{"compound": "Cd4OS3", "space_group": "Pmn21", "system": "(100) face, top layer Cd2OS, then Cd, from the bulk band edges", "method": "r2SCAN", "valence band maximum below the vacuum level [eV]": 5.91}
{"compound": "MnCs3O3", "space_group": "P-1", "system": "(011) face, top layer Cs, then Cs and Cs, from the bulk band edges", "method": "HSE06", "remark": "The ionisation energy lies outside the usual range, so it may be wrong", "valence band maximum below the vacuum level [eV]": 2.49}
{"compound": "RuSbTe", "space_group": "P21", "system": "(010) face, top layer Sb, then Ru, from the bulk band edges", "method": "r2SCAN", "valence band maximum below the vacuum level [eV]": 5.06}
{"compound": "KNH2SO3", "space_group": "Pbcm", "system": "(011) surface, ending in H over N, H (out of HO), O (out of HO), O, S, O and 2 K, from the bulk band edges", "method": "HSE06", "valence band maximum below the vacuum level [eV]": 7.15}
{"compound": "Ba5Sb3F", "space_group": "I4/mcm", "system": "(001) face, top layer half a plane of SbF, then 2 Ba, from the bulk band edges", "method": "HSE06", "valence band maximum below the vacuum level [eV]": 3.77}
{"compound": "RhSbP", "space_group": "P21/c", "system": "(010) face, top layer SbP, then Rh, from the bulk band edges", "method": "r2SCAN", "valence band maximum below the vacuum level [eV]": 5.27}
{"compound": "ordered BaTe0.2Se0.8", "space_group": "Immm", "system": "(010) face, top layer Ba5TeSe4, then Ba5TeSe4, from the bulk band edges", "method": "r²SCAN+rVV10", "valence band maximum below the vacuum level [eV]": 4.53}
{"compound": "Ga2FeSe4", "space_group": "P-42m", "system": "(001) face, top layer half a plane of Fe, then 2 Se, from the bulk band edges", "method": "HSE06", "valence band maximum below the vacuum level [eV]": 6.86}
{"compound": "Ba3AgUS6", "space_group": "R-3c", "system": "(01-12) surface, ending in half a plane of BaAg over S, from the bulk band edges", "method": "HSE06", "valence band maximum below the vacuum level [eV]": 4.20}
{"compound": "Fe4O5", "space_group": "Cmcm", "system": "(001) surface, ending in Fe over O and FeO, from the bulk band edges", "method": "HSE06", "valence band maximum below the vacuum level [eV]": 5.73}
{"compound": "C12H6Br2Cu2FeN8", "space_group": "C2/c", "system": "(001) surface, ending in H over H, from the bulk band edges", "method": "HSE06", "valence band maximum below the vacuum level [eV]": 5.31}
{"compound": "Co2(SeO3)F2", "space_group": "Pnma", "system": "(010) surface, ending in F over Co, from the bulk band edges", "method": "r²SCAN+U", "valence band maximum below the vacuum level [eV]": 6.79}
{"compound": "AuCoS2", "space_group": "R-3m", "system": "(11-20) face, top layer AuCoS2, then AuCoS2, from the bulk band edges", "method": "HSE06", "valence band maximum below the vacuum level [eV]": 5.91}
{"compound": "RhScZnO4", "space_group": "Imma", "system": "(001) face, top layer half a plane of Rh2O4, then Zn, from the bulk band edges", "method": "HSE06", "valence band maximum below the vacuum level [eV]": 6.90}
{"compound": "Ga4InAgTe8", "space_group": "C2", "system": "(001) face, top layer Te, then AgGa, from the bulk band edges", "method": "r²SCAN+rVV10", "valence band maximum below the vacuum level [eV]": 5.61}
{"compound": "RuPS", "space_group": "P21/c", "system": "(001) face, top layer P, then S, from the bulk band edges", "method": "HSE06", "valence band maximum below the vacuum level [eV]": 5.93}
{"compound": "AlMg2AgS4", "space_group": "I-42m", "system": "(110) face, top layer AgAlS2, then S, from the bulk band edges", "method": "HSE06", "valence band maximum below the vacuum level [eV]": 6.94}
{"compound": "Hg2MgTe3", "space_group": "Cc", "system": "(010) face, top layer Hg2Te2, then MgHgTe2, from the bulk band edges", "method": "r²SCAN+rVV10", "valence band maximum below the vacuum level [eV]": 5.43}
{"compound": "AlMnLa3S7", "space_group": "P63", "system": "(11-20) face, top layer La, then LaS2, from the bulk band edges", "method": "r2SCAN", "valence band maximum below the vacuum level [eV]": 4.09}
{"compound": "γ-MnS", "space_group": "P63mc", "system": "(10-10) surface, ending in MnS over MnS, from the bulk band edges", "method": "HSE06", "valence band maximum below the vacuum level [eV]": 6.87}
{"compound": "V2GaO5", "space_group": "P-1", "system": "(01-1) face, top layer Ga, then half a plane of O, O and V, from the bulk band edges", "method": "HSE06", "valence band maximum below the vacuum level [eV]": 5.11}
{"compound": "Rb2PtC4N4", "space_group": "Imma", "system": "(101) face, top layer N, then C, from the bulk band edges", "method": "r2SCAN", "valence band maximum below the vacuum level [eV]": 6.29}
{"compound": "Cr2Ag2O7", "space_group": "P-1", "system": "(10-1) face, top layer O (out of CrO), then O, O, Cr (out of CrO) and CrO, from the bulk band edges", "method": "HSE06", "valence band maximum below the vacuum level [eV]": 8.18}
{"compound": "Sr2CaBi2", "space_group": "P-3m1", "system": "(10-10) surface, ending in half a plane of Ca over SrBi, from the bulk band edges", "method": "HSE06", "valence band maximum below the vacuum level [eV]": 2.77}
{"compound": "AlIn2P3", "space_group": "I-4m2", "system": "(001) face, top layer half a plane of In, then P and Al, from the bulk band edges", "method": "HSE06", "valence band maximum below the vacuum level [eV]": 5.15}
{"compound": "BaP4Te2", "space_group": "Pnma", "system": "(101) face, top layer half a plane of Te, then Ba, from the bulk band edges", "method": "r²SCAN+rVV10", "valence band maximum below the vacuum level [eV]": 4.54}
{"compound": "ordered AgGa0.5Al0.5S2", "space_group": "I-4", "system": "(101) face, top layer Ag, then S, Ag, S and Al, from the bulk band edges", "method": "HSE06", "valence band maximum below the vacuum level [eV]": 6.44}
{"compound": "orthorhombic PbCaO3", "system": "(100) face, top layer 2 O, then CaO, from the bulk band edges", "method": "HSE06", "valence band maximum below the vacuum level [eV]": 7.27}
{"compound": "SrSnP2O8", "space_group": "C2/c", "system": "(100) face, top layer half a plane of Sr, then O, from the bulk band edges", "method": "HSE06", "valence band maximum below the vacuum level [eV]": 5.76}
{"compound": "CdGa4P4S", "space_group": "R3m", "system": "(01-120) surface, ending in S over CdGa4P4, from the bulk band edges", "method": "r2SCAN", "valence band maximum below the vacuum level [eV]": 5.64}
{"compound": "MoSrAsO6", "space_group": "P312", "system": "(10-10) face, top layer 2 O, then Sr, from the bulk band edges", "method": "HSE06", "valence band maximum below the vacuum level [eV]": 4.43}
{"compound": "ZnSe2O5", "space_group": "C2/c", "system": "(11-1) face, top layer O, then Se, from the bulk band edges", "method": "HSE06", "valence band maximum below the vacuum level [eV]": 7.00}